Relaxed structures from a DFT study of a Ge dangling bond (backed by two Si and one Ge) near the interface of SiO2 on relaxed Si0.75Ge0.25(001)

They can include metastable forms and reference structures, such as a clean host or a free molecule. Learned potentials proposed many of the starting structures, and made any amorphous part.

A reaction's end (FGe24H4O72Si112, net moment 1 μB), relaxed in r2SCAN:
213
Lattice="10.9898 0 0 0 10.9898 0 0.0872 0.6446 30.3031" pbc="T T T"
H 2.731 8.338 0.007
O 10.643 5.23 0.108
O 10.916 0.375 0.302
O 5.272 9.135 0.441
O 3.501 10.972 0.378
Ge 6.611 1.208 0.537
Ge 1.727 7.315 0.524
Si 4.691 4.697 0.71
Si 6.56 6.269 0.714
Si 0.945 1.542 0.846
Si 9.863 10.197 0.777
Si 9.501 4.368 0.878
Si 5.772 8.233 1.723
Si 2.738 0.412 1.801
Si 5.609 2.908 1.937
Si 2.878 5.701 1.878
Si 0.12 8.501 1.906
Si 8.209 0.209 2.046
Si 10.815 2.976 2.193
Si 8.213 5.675 2.242
Si 4.221 7.098 3.227
Si 1.553 9.824 3.223
Si 4.165 1.611 3.261
Si 1.457 4.335 3.256
Si 9.705 7.151 3.305
Si 6.957 9.664 3.267
Si 9.535 1.546 3.482
Si 6.951 4.159 3.457
Ge 5.525 0.117 4.593
Si 2.822 2.973 4.648
Si 2.879 8.459 4.628
Ge 0.089 0.141 4.656
Ge 5.527 5.648 4.67
Ge 0.076 5.703 4.654
Si 8.363 8.454 4.712
Si 8.294 2.91 4.876
Ge 6.895 1.486 6.124
Ge 1.47 1.579 6.055
Si 4.159 4.295 6.089
Si 9.715 4.316 6.101
Ge 6.979 7.039 6.064
Ge 1.489 7.096 6.051
Si 4.19 9.784 6.06
Si 9.712 9.786 6.103
Si 2.85 0.171 7.433
Si 0.089 2.95 7.443
Si 2.829 5.681 7.446
Si 5.576 8.439 7.418
Si 5.534 2.924 7.458
Si 8.352 5.661 7.459
Si 0.09 8.434 7.464
Si 8.349 11.143 7.468
Si 4.184 1.557 8.811
Si 9.709 1.573 8.787
Si 1.473 4.292 8.792
Si 6.981 4.265 8.786
Si 4.207 7.071 8.774
Si 9.699 7.052 8.802
Si 1.495 9.787 8.804
Si 6.97 9.77 8.787
Ge 5.582 5.665 10.135
Si 8.331 8.425 10.141
Si 8.369 2.928 10.165
Si 2.848 2.95 10.153
Ge 0.074 5.642 10.176
Si 2.876 8.43 10.173
Ge 0.103 11.177 10.169
Ge 5.592 11.158 10.174
Si 4.21 4.293 11.523
Si 9.692 9.768 11.495
Ge 1.511 1.6 11.597
Ge 7.017 1.566 11.594
Si 9.7 4.265 11.583
Ge 1.508 7.023 11.569
Ge 6.968 7.066 11.567
Si 4.231 9.777 11.573
Si 0.054 8.419 12.844
Si 5.596 2.999 12.899
Si 8.343 5.654 12.916
Si 8.4 11.101 12.929
Si 2.92 11.177 12.932
Si 0.108 2.968 12.987
Si 2.889 5.609 12.955
Si 5.571 8.42 12.975
Si 1.447 9.778 14.129
Si 9.727 7.019 14.224
Si 9.741 1.53 14.261
Si 4.326 1.601 14.266
Si 6.908 4.394 14.293
Si 4.171 7.039 14.322
Si 7.046 9.719 14.298
Si 1.555 4.262 14.38
Si 8.288 2.919 15.462
Si 2.73 8.43 15.56
Ge 0.17 11.146 15.629
Ge 5.753 11.188 15.629
Si 2.914 2.824 15.731
Ge 0.245 5.835 15.67
Si 8.413 8.338 15.668
Ge 5.557 5.784 15.806
Ge 3.834 10.168 16.68
Ge 9.824 4.191 16.765
Si 10.178 9.363 16.834
Si 2.103 0.844 16.851
Si 7.138 1.616 16.992
Si 0.958 7.757 16.98
Si 4.231 4.26 17.094
Si 7.024 7.14 17.2
F 11.013 2.959 17.285
O 8.372 0.987 17.898
H 4.061 9.765 18.124
O 3.244 5.091 18.166
O 7.7 5.994 18.159
O 6.394 8.264 18.234
Si 5.574 2.748 18.312
O 9.769 9.795 18.379
O 2.013 0.685 18.517
O 1.136 7.659 18.64
O 4.473 1.683 18.914
H 9.377 4.278 19.032
Si 8.845 10.945 19.044
O 0.795 5.184 19.227
O 2.187 2.996 19.361
Si 2.274 4.572 19.364
Si 8.696 5.539 19.358
Si 2.954 1.599 19.471
O 6.421 3.385 19.554
O 9.758 6.748 19.566
O 7.485 10.285 19.63
Si 0.379 6.682 19.688
Si 6.478 9.031 19.661
O 5.012 9.566 20.142
O 9.693 0.719 20.206
O 7.901 5.205 20.725
Si 6.534 4.352 20.84
O 2.789 4.982 20.835
O 5.321 5.397 20.817
O 6.99 8.008 20.822
O 3.694 7.434 20.892
O 3.088 1.182 21.017
O 0.797 6.928 21.227
Si 3.936 5.93 21.413
Si 4.159 8.903 21.363
Si 10.208 11.31 21.69
O 2.85 9.726 21.792
O 9.859 9.742 21.855
O 0.799 0.481 21.972
Si 2.389 11.245 22.131
O 6.546 3.434 22.151
Si 6.676 8.05 22.417
O 5.211 8.738 22.608
O 9.39 1.158 22.798
Si 0.39 6.647 22.764
O 3.91 5.86 23.018
O 6.71 6.551 22.994
O 10.871 5.148 23.122
O 10.052 7.488 23.084
O 7.78 8.906 23.215
Si 9.391 8.933 23.162
O 2.906 0.589 23.624
Si 6.246 3.093 23.694
O 1.656 7 23.72
O 4.893 2.248 23.813
Si 8.987 1.836 24.206
O 7.418 2.153 24.248
Si 3.021 6.327 24.287
O 9.826 3.183 24.378
Si 9.976 4.771 24.428
Si 6.978 5.878 24.441
O 6.152 4.486 24.521
O 8.544 5.516 24.533
O 9.924 9.564 24.518
Si 3.85 1.377 24.675
O 2.739 5.015 25.169
O 3.849 7.391 25.177
O 9.284 0.894 25.477
O 2.932 2.416 25.499
O 6.452 6.935 25.56
O 4.608 11.408 25.749
O 10.787 5.166 25.762
Si 10.033 10.502 25.792
O 0.624 10.734 26.031
Si 3.111 3.85 26.208
Si 5.074 7.503 26.24
O 5.169 9.042 26.731
O 4.576 4.022 26.869
O 9.379 9.798 27.1
Si 4.45 10.459 27.066
O 2.865 10.265 27.322
Si 10.544 5.135 27.35
Si 1.394 10.884 27.443
O 2.134 3.917 27.466
O 4.8 6.568 27.532
O 9.048 5.659 27.695
O 1.338 1.442 27.843
O 10.686 3.624 27.966
Si 5.11 5.044 28.003
O 0.636 6.17 27.994
O 6.686 4.705 28.11
Si 1.15 2.966 28.294
O 5.046 11.094 28.449
O 0.585 10.007 28.535
Si 10.02 9.521 28.559
Si 7.926 5.436 28.83
O 10.059 7.979 28.994
Si 0.3 6.972 29.367
O 4.427 4.868 29.46
O 7.356 6.818 29.498
H 7.413 2.379 29.607
O 9.213 10.336 29.695
O 1.528 3.055 29.853
O 8.549 4.489 30.008
Si 5.061 11.232 30.087

A reaction's end (FGe24H4O72Si112, net moment 1 μB), relaxed in r2SCAN:
213
Lattice="10.9898 0 0 0 10.9898 0 0.0872 0.6446 30.3031" pbc="T T T"
H 2.726 8.344 0.041
O 10.617 5.261 0.143
O 10.913 0.37 0.303
O 5.285 9.123 0.426
O 3.503 10.948 0.387
Ge 6.6 1.207 0.542
Ge 1.719 7.317 0.543
Si 4.683 4.707 0.7
Si 6.563 6.262 0.722
Si 0.954 1.532 0.832
Si 9.86 10.192 0.78
Si 9.495 4.364 0.9
Si 5.765 8.23 1.722
Si 2.731 0.396 1.803
Si 5.585 2.906 1.933
Si 2.868 5.697 1.886
Si 0.103 8.496 1.922
Si 8.199 0.206 2.046
Si 10.82 2.965 2.189
Si 8.195 5.66 2.265
Si 4.205 7.099 3.232
Si 1.532 9.821 3.236
Si 4.143 1.607 3.265
Si 1.441 4.332 3.265
Si 9.681 7.146 3.319
Si 6.937 9.665 3.27
Si 9.522 1.547 3.481
Si 6.917 4.152 3.469
Ge 5.498 0.112 4.601
Si 2.853 8.452 4.639
Ge 0.06 0.135 4.666
Si 2.795 2.964 4.658
Ge 5.495 5.644 4.682
Ge 0.047 5.693 4.667
Si 8.331 8.449 4.721
Si 8.268 2.902 4.882
Ge 6.864 1.482 6.133
Ge 1.433 1.577 6.067
Si 4.123 4.291 6.099
Si 9.676 4.313 6.119
Ge 6.94 7.039 6.075
Ge 1.455 7.091 6.062
Si 4.155 9.782 6.073
Si 9.676 9.782 6.113
Si 2.807 0.166 7.446
Si 5.533 8.432 7.436
Si 0.047 2.94 7.462
Si 5.494 2.918 7.466
Si 2.787 5.671 7.46
Si 8.304 5.662 7.477
Si 0.047 8.427 7.474
Si 8.307 11.134 7.482
Si 4.137 1.555 8.823
Si 9.659 1.562 8.807
Si 1.428 4.286 8.81
Si 6.926 4.264 8.802
Si 4.157 7.063 8.79
Si 9.648 7.056 8.821
Si 1.444 9.783 8.816
Si 6.922 9.768 8.806
Si 2.799 2.941 10.177
Si 8.311 2.924 10.175
Ge 11.004 5.632 10.185
Ge 5.517 5.651 10.161
Si 2.817 8.422 10.184
Si 8.278 8.427 10.171
Ge 0.046 11.159 10.194
Ge 5.537 11.155 10.188
Si 9.625 9.772 11.546
Ge 1.452 1.589 11.613
Ge 6.948 1.578 11.607
Si 4.144 4.284 11.568
Si 9.64 4.254 11.596
Ge 1.435 7.02 11.576
Ge 6.909 7.054 11.58
Si 4.17 9.772 11.58
Si 5.543 2.995 12.948
Si 8.278 5.638 12.93
Si 10.97 8.389 12.879
Si 2.855 11.164 12.947
Si 0.041 2.951 13.003
Si 2.784 5.599 12.976
Si 5.504 8.411 12.976
Si 8.327 11.141 12.962
Si 1.374 9.767 14.138
Si 4.251 1.585 14.291
Si 9.66 1.57 14.325
Si 6.874 4.391 14.346
Si 4.083 7.031 14.305
Si 9.65 6.973 14.268
Si 6.968 9.733 14.287
Si 1.441 4.255 14.419
Si 8.284 2.994 15.615
Si 2.644 8.402 15.559
Si 8.338 8.359 15.641
Ge 0.072 11.118 15.639
Si 2.821 2.815 15.738
Ge 5.673 11.165 15.657
Ge 0.063 5.709 15.795
Ge 5.474 5.798 15.785
Ge 3.741 10.134 16.701
Si 2.004 0.811 16.841
Si 10.118 9.311 16.851
Si 7.112 1.57 17.005
Si 0.883 7.668 16.962
Si 4.198 4.227 17.066
Ge 9.714 4.158 17.143
Si 6.874 7.259 17.14
O 8.362 0.931 17.886
O 3.259 5.093 18.161
O 7.493 6.16 18.163
O 6.286 8.416 18.163
H 3.922 9.731 18.152
Si 5.463 2.614 18.273
O 9.709 9.723 18.4
O 1.84 0.672 18.508
O 1.129 7.515 18.609
O 4.354 1.464 18.67
Si 8.703 5.42 18.928
Si 8.828 10.912 19.06
Si 2.914 1.488 19.411
O 2.284 2.958 19.357
Si 2.398 4.531 19.409
O 0.858 5.042 19.379
O 9.76 6.548 19.455
Si 6.435 9.068 19.643
O 6.039 3.142 19.693
Si 0.367 6.575 19.68
O 7.455 10.312 19.67
O 9.711 0.687 20.185
O 8.057 4.714 20.238
O 4.985 9.593 20.173
H 0.067 3.719 20.393
Si 6.609 4.206 20.749
O 6.973 7.992 20.747
O 2.993 4.919 20.844
O 3.147 1.065 20.937
O 5.546 5.42 20.852
O 3.786 7.388 20.892
F 10.66 3.179 21.044
O 0.772 6.915 21.196
Si 4.121 5.9 21.42
Si 4.184 8.871 21.393
Si 10.266 11.332 21.671
O 9.975 9.747 21.837
O 2.863 9.663 21.851
O 0.86 0.502 21.956
Si 2.438 11.213 22.116
O 6.763 3.452 22.156
Si 6.74 8.044 22.358
O 5.267 8.697 22.611
O 9.428 1.121 22.807
Si 0.453 6.675 22.763
O 6.866 6.553 22.945
O 4.043 5.849 23.027
O 10.126 7.518 23.112
O 7.84 8.944 23.105
Si 9.45 8.96 23.133
O 10.972 5.186 23.164
O 2.995 0.615 23.579
O 1.773 7.042 23.636
Si 6.36 3.104 23.677
O 5 2.255 23.762
Si 9.071 1.846 24.203
O 7.503 2.167 24.292
O 9.918 3.189 24.332
Si 3.107 6.351 24.254
Si 10.057 4.773 24.436
Si 7.065 5.889 24.409
O 6.226 4.504 24.49
O 8.623 5.515 24.546
O 9.899 9.594 24.514
Si 3.931 1.413 24.63
O 2.762 5.069 25.157
O 3.918 7.419 25.154
O 3.006 2.471 25.42
O 9.396 0.942 25.497
O 6.518 6.961 25.507
O 4.644 11.449 25.742
O 10.839 5.147 25.794
Si 10.078 10.512 25.789
O 0.681 10.671 26.012
Si 3.142 3.884 26.173
Si 5.151 7.535 26.205
O 5.246 9.077 26.69
O 4.599 4.074 26.847
Si 4.497 10.476 27.043
O 9.412 9.824 27.099
O 2.917 10.238 27.303
O 2.156 3.893 27.427
Si 10.574 5.106 27.376
Si 1.443 10.853 27.424
O 4.883 6.611 27.508
O 9.079 5.634 27.717
O 1.389 1.419 27.798
O 10.715 3.589 27.977
Si 5.139 5.081 27.988
O 0.664 6.129 28.042
O 6.703 4.701 28.123
Si 1.189 2.937 28.269
O 5.064 11.104 28.444
O 0.623 10.007 28.534
Si 10.053 9.528 28.55
Si 7.946 5.423 28.845
O 10.083 7.979 28.961
O 4.426 4.919 29.436
Si 0.303 6.969 29.383
O 7.378 6.808 29.515
H 7.401 2.382 29.614
O 9.235 10.325 29.691
O 1.565 3.017 29.832
O 8.556 4.473 30.026
Si 5.064 11.225 30.084

A reaction's end (FGe24H4O72Si112, net moment 1 μB), relaxed in r2SCAN:
213
Lattice="10.9898 0 0 0 10.9898 0 0.0872 0.6446 30.3031" pbc="T T T"
H 2.74 8.357 0.029
O 10.671 5.232 0.132
O 10.914 0.373 0.311
O 5.292 9.141 0.428
O 3.516 10.971 0.377
Ge 6.616 1.22 0.536
Ge 1.737 7.331 0.54
Si 4.699 4.717 0.709
Si 6.573 6.283 0.716
Si 0.956 1.541 0.822
Si 9.868 10.199 0.81
Si 9.515 4.376 0.887
Si 5.776 8.248 1.722
Si 2.745 0.42 1.793
Si 5.608 2.922 1.936
Si 2.885 5.716 1.887
Si 0.127 8.509 1.93
Si 8.208 0.228 2.058
Si 10.832 2.978 2.184
Si 8.219 5.684 2.247
Si 4.219 7.12 3.233
Si 1.553 9.845 3.235
Si 4.156 1.63 3.26
Si 1.452 4.352 3.259
Si 9.697 7.167 3.317
Si 6.946 9.685 3.273
Si 9.536 1.569 3.485
Si 6.945 4.178 3.462
Ge 5.51 0.137 4.598
Si 2.872 8.478 4.639
Ge 0.079 0.159 4.665
Si 2.811 2.99 4.652
Ge 0.064 5.717 4.661
Ge 5.518 5.668 4.676
Si 8.348 8.474 4.718
Si 8.289 2.932 4.884
Ge 6.877 1.51 6.126
Ge 1.451 1.606 6.062
Si 4.14 4.319 6.092
Si 9.697 4.346 6.118
Ge 1.469 7.118 6.057
Ge 6.957 7.067 6.072
Si 4.172 9.811 6.072
Si 9.691 9.81 6.11
Si 2.826 0.199 7.442
Si 5.553 8.465 7.431
Si 8.322 0.176 7.476
Si 5.51 2.947 7.462
Si 0.071 2.977 7.457
Si 2.805 5.703 7.452
Si 8.324 5.694 7.474
Si 0.064 8.456 7.47
Si 4.155 1.588 8.823
Si 9.671 1.608 8.79
Si 1.454 4.319 8.812
Si 6.943 4.297 8.793
Si 4.173 7.099 8.78
Si 9.664 7.09 8.82
Si 1.46 9.819 8.807
Si 6.939 9.8 8.804
Ge 5.536 5.69 10.145
Ge 0.064 0.225 10.165
Si 2.831 2.98 10.184
Si 8.327 2.962 10.171
Ge 0.033 5.666 10.181
Si 2.836 8.461 10.173
Si 8.295 8.463 10.171
Ge 5.557 11.19 10.188
Si 9.643 9.841 11.514
Ge 1.462 1.631 11.602
Ge 6.967 1.617 11.608
Si 4.187 4.327 11.571
Si 9.654 4.295 11.595
Ge 1.456 7.06 11.562
Ge 6.921 7.082 11.575
Si 4.184 9.809 11.576
Si 10.998 8.469 12.826
Si 8.291 5.675 12.934
Si 2.865 11.209 12.933
Si 0.054 2.991 12.999
Si 5.589 3.044 12.967
Si 2.811 5.643 12.96
Si 5.519 8.442 12.969
Si 8.351 11.186 12.958
Si 1.392 9.81 14.13
Si 9.652 7.091 14.196
Si 4.246 1.643 14.271
Si 9.685 1.608 14.335
Si 4.102 7.064 14.307
Si 6.981 9.773 14.268
Si 1.464 4.304 14.398
Si 6.934 4.415 14.402
Ge 0.143 5.914 15.631
Si 2.662 8.446 15.552
Si 8.347 8.413 15.635
Ge 0.095 11.154 15.637
Ge 5.658 11.205 15.596
Si 8.349 3.002 15.69
Si 2.825 2.859 15.751
Ge 5.475 5.81 15.789
Ge 3.768 10.178 16.679
Si 2.022 0.839 16.846
Si 10.123 9.366 16.853
Si 7.07 1.55 16.977
H 0.225 4.002 17.015
Si 0.901 7.763 16.973
Si 4.199 4.257 17.1
Si 6.924 7.22 17.106
Ge 9.77 3.809 17.508
O 8.196 0.782 17.895
O 7.618 6.067 18.023
H 3.992 9.775 18.124
O 3.262 5.08 18.217
O 6.321 8.323 18.172
Si 5.481 2.644 18.268
O 9.747 9.754 18.413
O 1.879 0.655 18.506
F 10.162 2.413 18.519
O 1.135 7.607 18.617
O 4.359 1.536 18.727
Si 8.758 5.438 18.974
Si 8.791 10.874 19.094
O 0.85 5.13 19.337
Si 2.9 1.515 19.427
O 2.206 2.953 19.369
Si 2.333 4.526 19.431
O 9.764 6.635 19.425
O 6.196 3.154 19.634
Si 0.374 6.64 19.671
Si 6.434 8.974 19.652
O 7.479 10.184 19.746
O 4.978 9.518 20.15
O 9.622 0.626 20.274
O 8.06 4.835 20.312
O 6.923 7.869 20.747
Si 6.626 4.219 20.753
O 5.484 5.358 20.834
O 3.138 1.072 20.95
O 2.923 4.878 20.885
O 3.737 7.342 20.885
O 0.731 6.95 21.21
Si 4.072 5.856 21.42
Si 4.159 8.824 21.373
Si 10.248 11.263 21.719
O 2.852 9.646 21.822
O 0.848 0.487 21.934
O 10.003 9.682 21.924
Si 2.427 11.191 22.105
O 6.764 3.44 22.151
Si 6.7 7.968 22.353
O 5.233 8.641 22.597
Si 0.422 6.635 22.763
O 9.46 1.093 22.863
O 4.034 5.826 23.029
O 6.826 6.485 22.956
O 10.92 5.131 23.121
O 7.804 8.877 23.078
O 10.105 7.461 23.191
Si 9.409 8.893 23.186
O 2.976 0.576 23.578
O 1.744 6.974 23.642
O 5.004 2.192 23.729
Si 6.35 3.066 23.665
Si 9.072 1.82 24.249
O 7.506 2.151 24.291
Si 3.093 6.314 24.254
O 9.931 3.159 24.386
Si 10.035 4.751 24.433
Si 7.024 5.835 24.423
O 6.181 4.451 24.499
Si 3.933 1.369 24.614
O 8.581 5.449 24.552
O 9.764 9.535 24.589
O 2.779 5.026 25.157
O 3.887 7.398 25.153
O 3.029 2.434 25.417
O 9.372 0.918 25.548
O 6.482 6.918 25.513
O 4.65 11.406 25.724
O 10.83 5.185 25.766
Si 10.021 10.47 25.834
O 0.635 10.594 26.017
Si 3.154 3.845 26.176
Si 5.117 7.506 26.208
O 5.211 9.046 26.703
O 4.6 4.032 26.874
Si 4.481 10.459 27.042
O 9.368 9.809 27.161
O 2.895 10.261 27.302
O 2.144 3.865 27.408
Si 10.57 5.14 27.352
Si 1.406 10.837 27.418
O 4.844 6.582 27.508
O 9.076 5.671 27.699
O 1.301 1.411 27.754
O 10.696 3.621 27.949
Si 5.134 5.061 27.998
O 0.667 6.156 28.017
O 6.708 4.715 28.116
Si 1.151 2.93 28.241
O 5.062 11.094 28.435
Si 10.039 9.516 28.597
O 0.609 9.998 28.552
Si 7.949 5.45 28.831
O 10.081 7.969 29.012
Si 0.326 6.968 29.383
O 4.438 4.904 29.453
O 7.372 6.83 29.501
H 7.425 2.4 29.614
O 9.226 10.315 29.738
O 1.543 3.002 29.8
O 8.569 4.504 30.011
Si 5.074 11.237 30.073

A reaction's end (FGe24H3O72Si112), relaxed in r2SCAN:
212
Lattice="10.9898 0 0 0 10.9898 0 0.0872 0.6446 30.3031" pbc="T T T"
H 2.731 8.347 0.034
O 10.639 5.245 0.136
O 10.914 0.376 0.301
O 5.284 9.13 0.431
O 3.506 10.96 0.378
Ge 6.604 1.211 0.541
Ge 1.727 7.322 0.544
Si 4.688 4.707 0.704
Si 6.565 6.269 0.72
Si 0.952 1.541 0.83
Si 9.863 10.197 0.781
Si 9.502 4.367 0.893
Si 5.767 8.235 1.724
Si 2.735 0.407 1.796
Si 5.592 2.91 1.937
Si 2.873 5.702 1.888
Si 0.109 8.502 1.921
Si 8.202 0.211 2.047
Si 10.82 2.969 2.192
Si 8.203 5.667 2.257
Si 4.209 7.103 3.235
Si 1.538 9.83 3.233
Si 4.145 1.614 3.265
Si 1.443 4.338 3.266
Si 9.686 7.153 3.317
Si 6.94 9.671 3.271
Si 9.524 1.552 3.483
Si 6.926 4.16 3.467
Ge 5.501 0.119 4.602
Si 2.857 8.461 4.638
Ge 0.066 0.142 4.666
Si 2.798 2.971 4.658
Ge 0.051 5.701 4.667
Ge 5.502 5.65 4.682
Si 8.336 8.456 4.721
Si 8.273 2.91 4.883
Ge 6.867 1.491 6.133
Ge 1.438 1.585 6.068
Si 4.128 4.299 6.098
Si 9.681 4.322 6.121
Ge 6.945 7.047 6.076
Ge 1.459 7.1 6.062
Si 4.159 9.789 6.074
Si 9.68 9.791 6.113
Si 2.811 0.174 7.448
Si 5.538 8.441 7.437
Si 0.052 2.948 7.463
Si 5.497 2.926 7.468
Si 2.792 5.68 7.459
Si 8.308 5.67 7.479
Si 0.051 8.436 7.475
Si 8.312 11.143 7.482
Si 4.14 1.564 8.825
Si 9.664 1.572 8.808
Si 1.433 4.296 8.81
Si 6.929 4.273 8.803
Si 4.161 7.072 8.791
Si 9.652 7.066 8.822
Si 1.448 9.792 8.819
Si 6.927 9.777 8.806
Si 8.316 2.934 10.177
Si 2.803 2.952 10.179
Ge 11.009 5.643 10.185
Ge 5.52 5.661 10.164
Si 2.821 8.43 10.185
Si 8.282 8.439 10.173
Ge 0.051 11.171 10.196
Ge 5.543 11.165 10.189
Si 9.63 9.784 11.548
Ge 1.456 1.603 11.616
Ge 6.954 1.588 11.609
Si 4.146 4.295 11.573
Si 9.643 4.269 11.598
Ge 1.439 7.028 11.579
Ge 6.912 7.065 11.581
Si 4.174 9.782 11.579
Si 5.547 3.005 12.948
Si 8.281 5.653 12.934
Si 10.976 8.401 12.879
Si 2.861 11.176 12.946
Si 0.044 2.969 13.005
Si 2.786 5.609 12.984
Si 5.506 8.42 12.976
Si 8.333 11.153 12.966
Si 1.38 9.78 14.136
Si 4.257 1.596 14.293
Si 9.669 1.586 14.326
Si 6.869 4.407 14.346
Si 4.085 7.044 14.311
Si 9.656 6.992 14.271
Si 6.971 9.741 14.285
Si 1.444 4.264 14.432
Si 8.265 2.995 15.604
Si 2.651 8.422 15.561
Si 8.343 8.379 15.645
Ge 0.089 11.14 15.632
Si 2.827 2.818 15.744
Ge 5.675 11.167 15.654
Ge 0.077 5.75 15.793
Ge 5.465 5.806 15.794
Ge 3.743 10.152 16.706
Si 10.122 9.348 16.845
Si 2.005 0.83 16.855
Si 7.101 1.575 17.002
Si 0.887 7.713 16.968
Si 4.19 4.233 17.079
Ge 9.7 4.19 17.134
Si 6.896 7.246 17.136
F 10.871 2.938 17.593
O 8.346 0.968 17.913
O 7.558 6.101 18.087
O 3.246 5.07 18.179
O 6.324 8.376 18.194
H 3.95 9.735 18.15
Si 5.465 2.628 18.27
O 9.732 9.773 18.397
O 1.853 0.672 18.518
O 1.113 7.594 18.619
O 4.355 1.495 18.703
Si 8.733 5.428 18.966
Si 8.838 10.943 19.068
O 0.837 5.104 19.304
Si 2.907 1.502 19.43
O 2.258 2.956 19.418
Si 2.335 4.53 19.41
O 9.75 6.603 19.456
O 6.116 3.148 19.662
Si 0.365 6.61 19.666
Si 6.461 9.06 19.659
O 7.481 10.305 19.681
O 9.71 0.712 20.215
O 5.01 9.591 20.181
O 8.064 4.766 20.288
Si 6.609 4.215 20.749
O 2.932 4.945 20.846
O 5.511 5.397 20.831
O 6.992 7.987 20.769
O 3.79 7.39 20.871
O 3.147 1.053 20.951
O 0.759 6.92 21.195
Si 4.09 5.896 21.401
Si 4.191 8.865 21.387
Si 10.259 11.302 21.69
O 2.866 9.648 21.849
O 9.944 9.727 21.851
O 0.855 0.482 21.958
Si 2.437 11.194 22.12
O 6.747 3.45 22.152
Si 6.733 8.027 22.374
O 5.261 8.683 22.616
Si 0.431 6.641 22.749
O 9.45 1.137 22.816
O 6.85 6.528 22.944
O 4.035 5.852 23.01
O 10.924 5.145 23.128
O 10.109 7.487 23.119
O 7.828 8.915 23.146
Si 9.438 8.93 23.151
O 2.982 0.592 23.589
O 1.742 6.988 23.641
Si 6.342 3.091 23.669
O 4.988 2.232 23.752
Si 9.061 1.834 24.22
Si 3.096 6.325 24.244
O 7.495 2.161 24.279
O 9.916 3.172 24.379
Si 10.038 4.763 24.436
Si 7.039 5.868 24.41
O 6.197 4.485 24.489
O 8.596 5.485 24.549
O 9.914 9.571 24.519
Si 3.929 1.388 24.631
O 2.781 5.029 25.14
O 3.892 7.401 25.151
O 3.01 2.439 25.436
O 9.359 0.908 25.502
O 6.492 6.943 25.504
O 4.656 11.426 25.734
O 10.834 5.178 25.775
Si 10.069 10.493 25.796
O 0.668 10.681 26.018
Si 3.15 3.86 26.176
Si 5.125 7.516 26.202
O 5.222 9.056 26.694
O 4.603 4.046 26.858
Si 4.493 10.466 27.044
O 9.41 9.797 27.104
O 2.909 10.255 27.302
O 2.154 3.893 27.421
Si 10.572 5.128 27.36
Si 1.433 10.861 27.429
O 4.858 6.59 27.503
O 9.077 5.654 27.706
O 1.366 1.426 27.806
O 10.71 3.609 27.954
Si 5.137 5.066 27.991
O 0.665 6.147 28.028
O 6.707 4.708 28.116
Si 1.177 2.949 28.264
O 5.069 11.095 28.441
O 0.62 10.003 28.534
Si 10.052 9.52 28.56
Si 7.947 5.436 28.837
O 10.083 7.976 28.987
O 4.433 4.906 29.443
Si 0.314 6.968 29.385
O 7.374 6.816 29.509
H 7.407 2.391 29.615
O 9.234 10.33 29.692
O 1.547 3.034 29.828
O 8.562 4.485 30.015
Si 5.068 11.229 30.08
